Q: What does r2SCAN+D3(BJ) give for AsOF (No. 9) (pressurized to 2 GPa)?
A: The volume is 14.6 Å³ per atom.